First-principles data

SnPb3STeSe2 in Pmm2 by DFT (PBEsol) -> average nearest-neighbor distance around Se (CN = 6) 3.068 Å
Li2LaBiSe3S in Pm by DFT (r2SCAN) -> average nearest-neighbor distance around Se (CN = 6) 2.953 Å, average nearest-neighbor distance around S (CN = 6) 2.826 Å
Pb6Se5 in C2/m by DFT (r2SCAN) -> average nearest-neighbor distance around Se (CN = 6) 3.064 Å
Ba2CaSnSeS3 in Pm by DFT (r2SCAN) -> average nearest-neighbor distance around Se (CN = 6) 3.123 Å, average nearest-neighbor distance around S (CN = 6) 3.073 Å
Na2YScSe2S2 in P2/m by DFT (r2SCAN) -> average nearest-neighbor distance around Se (CN = 6) 2.843 Å, average nearest-neighbor distance around S (CN = 6) 2.848 Å
Sr3La3P3TeSe2 in Cm by DFT (r2SCAN) -> average nearest-neighbor distance around Se (CN = 6) 3.188 Å, average nearest-neighbor distance around Te (CN = 6) 3.268 Å
NaAcPb2Se3S in Immm by DFT (r2SCAN) -> average nearest-neighbor distance around Se (CN = 6) 3.080 Å
ordered SrSe0.2S0.6Te0.2 in Cm by DFT (r2SCAN) -> average nearest-neighbor distance around Se (CN = 6) 3.132 Å, average nearest-neighbor distance around S (CN = 6) 3.083 Å
K3La3S3Te2Se in Cm by DFT (r2SCAN) -> average nearest-neighbor distance around Se (CN = 6) 3.236 Å, average nearest-neighbor distance around Te (CN = 6) 3.325 Å
Bi2Sb2SeSTe4 in P2/m by r²SCAN+D3(BJ) -> average nearest-neighbor distance around Se (CN = 6) 3.038 Å, average nearest-neighbor distance around S (CN = 6) 2.977 Å